{"compound": "La-In compound LaIn3", "space_group": "Pm-3m", "system": "spin-orbit: if heavy", "method": "DFT (r2SCAN)", "ρph(300 K) along the best-conducting direction (r2SCAN, SOC-corrected where applicable) [μΩ·cm]": 18.19, "ratio of worst-direction to best-direction resistivity in r2SCAN, after any SOC correction": 1.00, "phonon contribution to the resistivity at 77 K from Ziman's formula with the r2SCAN functional and any spin-orbit coupling (SOC) correction [μΩ·cm]": 3.87, "d ln ρe-ph/dT at T = 300 K (r2SCAN, SOC-corrected where applicable) [% per K]": 0.343, "r2SCAN Drude scattering time τ of electrons at 300 K, including any SOC correction [fs]": 7.6, "Drude plasma frequency from r2SCAN, SOC-corrected where applicable [eV]": 5.95}
{"compound": "MnP-type RhSi", "method": "DFT (r2SCAN)", "ρph(300 K) along the best-conducting direction (r2SCAN, SOC-corrected where applicable) [μΩ·cm]": 24.91}
{"compound": "praseodymium nickel nitride Pr6Ni2N", "space_group": "P21/c", "method": "DFT (r2SCAN)", "ρph(300 K) along the best-conducting direction (r2SCAN, SOC-corrected where applicable) [μΩ·cm]": 212.99}
{"compound": "Ag8Al", "space_group": "I4/mmm", "method": "DFT (r2SCAN)", "ρph(300 K) along the best-conducting direction (r2SCAN, SOC-corrected where applicable) [μΩ·cm]": 4.08}
{"compound": "Nd-Zn-Ga compound Nd2Zn2Ga3", "space_group": "Cmcm", "method": "DFT (r2SCAN)", "ρph(300 K) along the best-conducting direction (r2SCAN, SOC-corrected where applicable) [μΩ·cm]": 31.18}
{"compound": "strontium rhodium silicide Sr3Rh4Si4", "space_group": "I-43m", "method": "DFT (r2SCAN)", "ρph(300 K) along the best-conducting direction (r2SCAN, SOC-corrected where applicable) [μΩ·cm]": 81.54}
{"compound": "ordered SrGa1.5Al0.5", "space_group": "P-6m2", "method": "DFT (r2SCAN)", "ρph(300 K) along the best-conducting direction (r2SCAN, SOC-corrected where applicable) [μΩ·cm]": 24.18}
{"compound": "SrMgAg2", "space_group": "Pna21", "system": "spin-orbit: if heavy", "method": "DFT (r2SCAN)", "ρph(300 K) along the best-conducting direction (r2SCAN, SOC-corrected where applicable) [μΩ·cm]": 17.92, "ratio of worst-direction to best-direction resistivity in r2SCAN, after any SOC correction": 1.53, "ρph(77 K) from Ziman's resistivity formula [μΩ·cm]": 4.46, "d ln ρe-ph/dT at T = 300 K (r2SCAN, SOC-corrected where applicable) [% per K]": 0.348, "r2SCAN Drude scattering time τ of electrons at 300 K, including any SOC correction [fs]": 13.2, "Drude plasma frequency from r2SCAN, SOC-corrected where applicable [eV]": 4.09}
{"compound": "Ca-Ag-Al compound CaAg6Al6", "space_group": "Immm", "method": "DFT (r2SCAN)", "ρph(300 K) along the best-conducting direction (r2SCAN, SOC-corrected where applicable) [μΩ·cm]": 13.06}
{"compound": "DyNi2Ga", "space_group": "Pmma", "method": "DFT (r2SCAN)", "ρph(300 K) along the best-conducting direction (r2SCAN, SOC-corrected where applicable) [μΩ·cm]": 12.82}
{"compound": "yttrium zinc germanide YZnGe", "space_group": "P63/mmc", "method": "DFT (r2SCAN)", "ρph(300 K) along the best-conducting direction (r2SCAN, SOC-corrected where applicable) [μΩ·cm]": 25.04}
{"compound": "zirconium nitride Zr2N", "space_group": "P42/mnm", "method": "DFT (r2SCAN)", "ρph(300 K) along the best-conducting direction (r2SCAN, SOC-corrected where applicable) [μΩ·cm]": 15.54}
{"compound": "LaCuSi", "space_group": "P63/mmc", "method": "DFT (r2SCAN)", "ρph(300 K) along the best-conducting direction (r2SCAN, SOC-corrected where applicable) [μΩ·cm]": 37.17}
{"compound": "yttrium nitride Y6N5", "space_group": "C2/m", "method": "DFT (r2SCAN)", "ρph(300 K) along the best-conducting direction (r2SCAN, SOC-corrected where applicable) [μΩ·cm]": 23.22}
{"compound": "barium palladium arsenide Ba2Pd6As5", "space_group": "I4/mmm", "method": "DFT (r2SCAN)", "ρph(300 K) along the best-conducting direction (r2SCAN, SOC-corrected where applicable) [μΩ·cm]": 54.47}
{"compound": "zirconium niobium carbide ZrNb2C2", "space_group": "R-3m", "system": "spin-orbit: if heavy", "method": "DFT (r2SCAN)", "ρph(300 K) along the best-conducting direction (r2SCAN, SOC-corrected where applicable) [μΩ·cm]": 16.99, "ratio of worst-direction to best-direction resistivity in r2SCAN, after any SOC correction": 1.24, "ρph(77 K) from Ziman's resistivity formula [μΩ·cm]": 1.54, "d ln ρe-ph/dT at T = 300 K (r2SCAN, SOC-corrected where applicable) [% per K]": 0.459, "r2SCAN Drude scattering time τ of electrons at 300 K, including any SOC correction [fs]": 20.2, "Drude plasma frequency from r2SCAN, SOC-corrected where applicable [eV]": 3.65}